Calculated properties

When free-standing 2H-MoS<sub>2</sub> monolayer with C at the S site is calculated with rev-vdW-DF2 (remark: a lower bound, as the guest's own compounds aren't counted; not checked against measurements), the zero-charge formation energy under molybdenum-rich conditions, with carbon from graphite is 2.40 eV and the zero-charge formation energy under sulfur-rich conditions, with carbon from graphite is 3.74 eV.
We ran DFT-HSE06 on Mg on W's site in free-standing monolayer 2H-WS2 (remark: a lower bound, as the guest's own compounds aren't counted; not checked against measurements) and found that its formation energy of the neutral defect (W-rich, Mg from hcp Mg) is 3.74 eV and its formation energy of the neutral defect (S-rich, Mg from hcp Mg) is 1.00 eV.